formula	symmetry	theory	result	lab value
BaLaBi	I4/mmm, No. 139	MACE-MPA-0 (machine-learned potential)	elastic constant C44 13.25 GPa; Poisson's ratio (Hill average) 0.260; longitudinal speed of sound in a polycrystal 2.629 km/s; transverse speed of sound in a polycrystal 1.498 km/s; elastic Debye temperature 145.1 K	-
AgCuAl2S4	I-42m, No. 121	PET-MAD-S 1.6+D3(BJ) (machine-learned potential)	elastic constant C44 31.96 GPa; Poisson's ratio (Hill average) 0.353; longitudinal speed of sound in a polycrystal 5.468 km/s; transverse speed of sound in a polycrystal 2.609 km/s; elastic Debye temperature 325.1 K	-
RbNiInCl6	P312	MACE-MPA-0 (machine-learned potential)	elastic constant C44 5.83 GPa; Poisson's ratio (Hill average) 0.282; longitudinal speed of sound in a polycrystal 3.126 km/s; transverse speed of sound in a polycrystal 1.724 km/s; elastic Debye temperature 182.1 K	-
TeAsCl	P6_3mc, No. 186	PET-OMat-S+D3(BJ) (machine-learned potential)	elastic constant C44 13.61 GPa; Poisson's ratio (Hill average) 0.241	-
YPt2Cu	I4/mmm	MACE-MPA-0 (machine-learned potential)	elastic constant C44 56.20 GPa; Poisson's ratio (Hill average) 0.340; longitudinal speed of sound in a polycrystal 4.033 km/s; transverse speed of sound in a polycrystal 1.988 km/s; elastic Debye temperature 256.7 K	-
MoRh2Cu	I4/mmm, No. 139	SevenNet-l3i5 (machine-learned potential)	elastic constant C44 85.83 GPa; Poisson's ratio (Hill average) 0.383; longitudinal speed of sound in a polycrystal 5.013 km/s; transverse speed of sound in a polycrystal 2.182 km/s; elastic Debye temperature 304.0 K	-
GaAlSb2	I-42d	PET-OMAD-S+D3(BJ) (machine-learned potential)	elastic constant C44 37.47 GPa; Poisson's ratio (Hill average) 0.281; Vickers hardness (empirical estimate) 4.257 GPa; longitudinal speed of sound in a polycrystal 4.270 km/s; transverse speed of sound in a polycrystal 2.358 km/s; elastic Debye temperature 258.1 K	Al0.5Ga0.5Sb (alloy, F-43m): Knoop hardness 335 kgf/mm² (polycrystal)
NbMoO4	I-4m2, No. 119	PET-OMAD-S (machine-learned potential)	elastic constant C44 18.70 GPa; Poisson's ratio (Hill average) 0.332; longitudinal speed of sound in a polycrystal 6.975 km/s; transverse speed of sound in a polycrystal 3.501 km/s; elastic Debye temperature 522.0 K	-
Zr2AuAg	P4mm	PET-OMAD-S (machine-learned potential)	elastic constant C44 76.01 GPa; Poisson's ratio (Hill average) 0.313; longitudinal speed of sound in a polycrystal 4.275 km/s; transverse speed of sound in a polycrystal 2.230 km/s; elastic Debye temperature 276.8 K	-
Li2MgCoF6	R3, No. 146	CAM-B3LYP	elastic constant C44 40.55 GPa; largest spin moment on one atom 2.726 μB; Poisson's ratio (Hill average) 0.282; longitudinal speed of sound in a polycrystal 6.312 km/s; transverse speed of sound in a polycrystal 3.479 km/s; elastic Debye temperature 534.3 K	-
TiNiZnIn	F-43m, No. 216	WC	elastic constant C44 73.86 GPa; Poisson's ratio (Hill average) 0.371	-
VTaNbC3	I4mm, No. 107	MACE-MPA-0 (machine-learned potential)	elastic constant C44 153.6 GPa; Poisson's ratio (Hill average) 0.249; longitudinal speed of sound in a polycrystal 7.825 km/s; transverse speed of sound in a polycrystal 4.522 km/s; elastic Debye temperature 678.3 K	-
La2YP2	P4/mbm, No. 127	PET-OMAD-S (machine-learned potential)	elastic constant C44 36.88 GPa; highest zone-centre vibration of the computed cell 266.9 cm⁻¹; Poisson's ratio (Hill average) 0.290; longitudinal speed of sound in a polycrystal 4.531 km/s; transverse speed of sound in a polycrystal 2.463 km/s; elastic Debye temperature 281.4 K	-
CoNi3Cu2	P3m1, No. 156	EAM (force field)	elastic constant C44 61.88 GPa; Poisson's ratio (Hill average) 0.293; longitudinal speed of sound in a polycrystal 5.266 km/s; transverse speed of sound in a polycrystal 2.849 km/s; elastic Debye temperature 422.6 K	-
Cs2MgFeH6	P-3m1, No. 164	SG4	elastic constant C44 6.97 GPa; highest zone-centre vibration of the computed cell 1617 cm⁻¹; Poisson's ratio (Hill average) 0.248; longitudinal speed of sound in a polycrystal 3.223 km/s; transverse speed of sound in a polycrystal 1.866 km/s; elastic Debye temperature 245.0 K	-
La2Rh3CuGa4	P-4m2, No. 115	PET-MAD-S 1.6 (machine-learned potential)	elastic constant C44 20.65 GPa; Poisson's ratio (Hill average) 0.417	-
PtCu6	R-3, No. 148	EAM (force field)	elastic constant C44 49.73 GPa; highest zone-centre vibration of the computed cell 267.3 cm⁻¹; Poisson's ratio (Hill average) 0.324; longitudinal speed of sound in a polycrystal 4.355 km/s; transverse speed of sound in a polycrystal 2.220 km/s; elastic Debye temperature 326.6 K	-
CsRbSe	P4/nmm, No. 129	r2SCAN	elastic constant C44 5.08 GPa; Poisson's ratio (Hill average) 0.321; longitudinal speed of sound in a polycrystal 2.506 km/s; transverse speed of sound in a polycrystal 1.287 km/s; elastic Debye temperature 119.1 K	-
CaMnFeSi2	I-4m2, No. 119	MACE-MPA-0 (machine-learned potential)	elastic constant C44 64.55 GPa; Poisson's ratio (Hill average) 0.248	-
LaRuCo2	R3m, No. 160	SevenNet-l3i5 (machine-learned potential)	elastic constant C44 8.40 GPa; Poisson's ratio (Hill average) 0.399; longitudinal speed of sound in a polycrystal 4.107 km/s; transverse speed of sound in a polycrystal 1.683 km/s; elastic Debye temperature 214.9 K	-
LaHfGe3	P63/mmc	PET-MAD-S 1.6 (machine-learned potential)	elastic constant C44 43.98 GPa; Poisson's ratio (Hill average) 0.249; longitudinal speed of sound in a polycrystal 4.381 km/s; transverse speed of sound in a polycrystal 2.533 km/s; elastic Debye temperature 299.8 K	-
Mg2ScPd2	P-3m1, No. 164	PET-OMAD-S (machine-learned potential)	elastic constant C44 31.32 GPa; Poisson's ratio (Hill average) 0.335; longitudinal speed of sound in a polycrystal 4.741 km/s; transverse speed of sound in a polycrystal 2.364 km/s; elastic Debye temperature 295.3 K	-
ordered AlP0.125As0.375Sb0.5	R3m, No. 160	PET-OMat-S+D3(BJ) (machine-learned potential)	elastic constant C44 29.32 GPa; Poisson's ratio (Hill average) 0.277; Vickers hardness (empirical estimate) 4.957 GPa	-
Ag2Cr2TiSe6	P-31m	MACE-MPA-0 (machine-learned potential)	elastic constant C44 3.33 GPa; Poisson's ratio (Hill average) 0.419; longitudinal speed of sound in a polycrystal 3.424 km/s; transverse speed of sound in a polycrystal 1.281 km/s; elastic Debye temperature 155.8 K	-
MgHfZn2	Fm-3m, No. 225	PBEsol	elastic constant C44 70.71 GPa; Poisson's ratio (Hill average) 0.262; longitudinal speed of sound in a polycrystal 4.458 km/s; transverse speed of sound in a polycrystal 2.531 km/s; elastic Debye temperature 326.8 K	-
HfNiGe2	P4/nmm, No. 129	MACE-MPA-0 (machine-learned potential)	elastic constant C44 87.33 GPa; Poisson's ratio (Hill average) 0.263; longitudinal speed of sound in a polycrystal 4.676 km/s; transverse speed of sound in a polycrystal 2.651 km/s; elastic Debye temperature 347.6 K	-
Hf4ZrCu	P4/mmm, No. 123	MACE-MPA-0 (machine-learned potential)	elastic constant C44 61.75 GPa; Poisson's ratio (Hill average) 0.320; longitudinal speed of sound in a polycrystal 3.733 km/s; transverse speed of sound in a polycrystal 1.920 km/s; elastic Debye temperature 233.0 K	-
delta-tungsten mononitride	P-6m2, No. 187	PET-MAD-S 1.6 (machine-learned potential)	elastic constant C44 92.52 GPa; Poisson's ratio (Hill average) 0.329; longitudinal speed of sound in a polycrystal 5.713 km/s; transverse speed of sound in a polycrystal 2.881 km/s; elastic Debye temperature 444.5 K	-
SrAu2Cu	R-3m, No. 166	SevenNet-l3i5 (machine-learned potential)	elastic constant C44 18.04 GPa; Poisson's ratio (Hill average) 0.347; longitudinal speed of sound in a polycrystal 3.032 km/s; transverse speed of sound in a polycrystal 1.467 km/s; elastic Debye temperature 171.9 K	-
Ta2WMn	P4/mmm, No. 123	MACE-MPA-0 (machine-learned potential)	elastic constant C44 86.73 GPa; Poisson's ratio (Hill average) 0.344; longitudinal speed of sound in a polycrystal 5.215 km/s; transverse speed of sound in a polycrystal 2.543 km/s; elastic Debye temperature 338.5 K	-
WPt8	I4/mmm, No. 139	EAM (force field)	elastic constant C44 64.70 GPa; Poisson's ratio (Hill average) 0.405; longitudinal speed of sound in a polycrystal 3.863 km/s; transverse speed of sound in a polycrystal 1.541 km/s; elastic Debye temperature 209.2 K	-
SbGaO2Se	P4mm, No. 99	PBEsol	elastic constant C44 2.67 GPa; Poisson's ratio (Hill average) 0.401	-